Crystal  System  Method  Remark  Bond dissociation energy at 0 K [eV]
gas-phase dissociation Pd(allyl)H → Pd(allyl) + H  -  CCSD(T)//ωB97X-D3(BJ)  not checked against measurements  2.88
gas-phase dissociation SnCl2(thf) → SnCl2 + THF  thf: tetrahydrofuran  r2SCAN-D4//ωB97X-D3(BJ)  not checked against measurements  0.88
the gas-phase dissociation Rh(PF3)2 → Rh(PF3) + PF3  -  ωB97M-V//ωB97X-D3(BJ)  not checked against measurements  1.29
unimolecular gas-phase decomposition of AlH(OSiH₃) to AlH + SiH₃O  -  PBE0-D3(BJ)//ωB97X-D3(BJ)  not checked against measurements  4.27
removal of one fluorine atom from an isolated SiF₃Br molecule to leave SiF₂Br  -  CCSD(T)//ωB97X-D3(BJ)  not checked against measurements  6.90
gas-phase dissociation SiH3Me → SiH2Me + H  -  PBE0-D3(BJ)//ωB97X-D3(BJ)  not checked against measurements  3.73
gas-phase dissociation AlMe3(NH3) → AlMe2(NH3) + CH3  -  r2SCAN-D4//ωB97X-D3(BJ)  not checked against measurements  3.37
gas-phase dissociation Ir(dmae)2 → Ir(dmae) + dmae  dmae: 2-dimethylaminoethoxo  r2SCAN-D4//ωB97X-D3(BJ)  not checked against measurements  5.58